Simulation summary

We ran r2SCAN+rVV10 on a single Cu adatom on the Al(111) surface alloy with 25 at.% W in the outermost layer (remark: the adatom is metastable, as it's lower once it enters or rearranges the surface; the added element's arrangement is assumed) and found that its adatom–surface-atom exchange energy is -0.359 eV.
When Cu(Me-amd) adsorbed on Al-terminated θ-CuAl2(001) precovered with 2.7 CH3CH(CH2)CH3 per nm² (1.46 nm² cell, Me-amd: N,N'-dimethylacetamidinate) is calculated with rev-vdW-DF2 (remark: this method missed its lab check on clean surfaces; the surface itself rearranges; the search may have missed a lower arrangement of the layer), the chemisorption or physisorption energy (negative if bound) is -4.41 eV.
We ran optB86b-vdW on r2SCAN geometries on Re on Ti's site in Ti2CN (space group I41/amd) (an ordered alloy) (remark: not checked against measurements) and found that its defect formation energy of dissolved Re, chemical potentials fixed by bulk Re and bulk Ti is 3.44 eV.
When an N atom (bonded to 2 C and Hf; one of 3 alike) of intact adsorbed Hf(NMe2)4 on aminated monoclinic HfO$_2$(001) (bridging NH$_2$: 3.8 nm⁻², bridging OH: 3.8 nm⁻²) (coverage 0.95 per nm²) is calculated with r2SCAN ΔSCF on r2SCAN+rVV10 geometries (remark: its lab check passed, but had no case like this; the surface is metastable, as it has a lower form; at best metastable, as a reacted form is lower), the N 1s core-level binding energy (CLBE, from the surface's pre-adsorption vacuum level, aligned to one measured peak) is 401.89 eV.